Simulation summary

CrTi4N4 (space group I4/m), ε_biax = +1.2% in the (001) plane; HISS (remark: doubtful); volume 10 Å³ per atom
ZrMgF6 (space group P4/mmm), ε_biax = +1.6% in the (001) plane; DFT-LDA; energy relative to the unstrained cell 6.960 meV/atom; mean in-plane stress, positive in tension 4.091 GPa
Pd7GeSi6 (space group P4/mmm); GGA-PBEsol; energy of formation -0.4 eV per atom
SrO (space group P63/mmc), ε_biax = -2% in the (11-20) plane; HSE; lattice constant a 3.512 Å; lattice constant c 6.083 Å; density 5.211 g/cm³; mean distance to the nearest neighbour 2.525 Å; shortest distance from Sr to its first shell of neighbours 2.525 Å; longest distance from Sr to its first shell of neighbours 2.560 Å [experiment: unstrained SrO (rock salt, Fm-3m): density 5.009 g/cm³ (polycrystal)]
Mo7RhNi2 (space group P3m1); DFT-LDA; density of states within about 0.2 eV of the Fermi level 1.017 states/eV per atom
Sr2CoPd3Al4 (space group P-4m2); PET-OMat-S (machine-learned potential); lowest optical phonon at the zone centre (negative if imaginary) 71.57 cm⁻¹
Ga2Sc3N5 (space group I-4m2); B3PW91; calculated band gap 3.6 eV
SnSmO (space group P4/nmm); MACE-MPA-0 (machine-learned potential); shear modulus (Hill average) 24.04 GPa; Young's modulus (Hill average) 63.92 GPa; elastic constant C11 99.33 GPa; elastic constant C12 46.76 GPa; elastic constant C13 40.58 GPa; elastic constant C33 107.8 GPa
BiAg3Se4 (space group Pmm2); HSE; density of states within about 0.4 eV of the Fermi level 0.533 states/eV per atom
Ga10NiLa2 (space group I4/mmm); WC; density of states within about 0.4 eV of the Fermi level 0.276 states/eV per atom
In2Se (space group C2/m), ε_biax = +2.4% in the (100) plane; HSE; calculated band gap 0.0 eV
InNi3 (space group P63/mmc), under 8 GPa; r2SCAN+rVV10; density of states within about 0.2 eV of the Fermi level 0.823 states/eV per atom; spin polarisation near the Fermi level -62.60 %; largest spin moment on one atom 0.314 μB
Sc4PdPtAl2 (space group Pmm2); PET-OMat-S (machine-learned potential) (remark: without LO-TO splitting); top optical phonon 328 cm⁻¹
InScO3 (space group P63/mmc); GGA-PBEsol; mean electron mass 0.29 electron masses
Bi4In2Ba3 (space group C2/m); N12; density of states within about 0.2 eV of the Fermi level 0.193 states/eV per atom
CdBH5 (space group C2/c); r²SCAN; energy of formation 0.0 eV per atom
Rh2ZnPdBi8 (space group Cmmm); r²SCAN; density 10.87 g/cm³; mean distance to the nearest neighbour 2.908 Å
HfZr5C6 (space group C2/m); GGA-PBEsol; volume 13 Å³ per atom
MnCsBr3 (space group P63/mmc), ε_biax = +1% in the (0001) plane; GGA-PBEsol (remark: not the ground state); net moment 1.0 μB per atom
baddeleyite TiO2, +1% axial strain in the [010] direction; r²SCAN; calculated smallest direct gap 2.678 eV [experiment: unstrained TiO2 (anatase, I41/amd): smallest direct gap 3.5 eV]
Ni2PtPd5Co4 (space group P1), ordered P1 structure with 35% unlike-atom pairs; HISS (remark: doubtful: it includes the strain energy of another functional's geometry); energy relative to the P1 order with 40% unlike pairs -3.830 meV/atom
ZrHf3As4O2 (space group Amm2); r²SCAN; density of states within about 0.2 eV of the Fermi level 0.123 states/eV per atom
Sn3AgCo3 (space group Cm); GGA-PBEsol; mean distance from the Co site to its first shell of neighbours 2.603 Å
ZrS2 (space group P63mc), ε_biax = -0.5% in the (0001) plane; rev-vdW-DF2; mean electron mass 0.64 electron masses
ScPt6Zn (space group P4/mmm); SevenNet-l3i5 (machine-learned potential); bulk modulus 203 GPa
Bi4As2Se3 (space group P-3m1), -1.5% axial strain in the [1-100] direction; HSE06+D3; volume 28 Å³ per atom
AuPtO2 (space group P2/m); MACE-MPA-0 (machine-learned potential); energy of formation -0.3 eV per atom
Ir2FeHf3 (space group P4/mmm); r²SCAN (remark: doubtful: the run may have ended in a false, metastable or unconverged electronic or spin state); density of states within about 0.2 eV of the Fermi level 0.762 states/eV per atom; spin polarisation near the Fermi level -1.46 %; largest spin moment on one atom 0.177 μB
Cr3Se4 (space group P-1); TM; density of states within about 0.4 eV of the Fermi level 0.450 states/eV per atom; largest spin moment on one atom 2.998 μB [experiment: Cr3Se4 (C2/m): ordered moment 4 μB (for Cr, 4.2 K, Cr I site)]
Al2Ga5InAs8 (space group C2); HSE; calculated band gap 1.4 eV
PtNi3La4O10 (space group P-1); HSE; volume 13 Å³ per atom
InAg2Gd (space group Fm-3m), shear strain of +2.25% between the [110] and [001] directions; HSE; net moment 1.8 μB per atom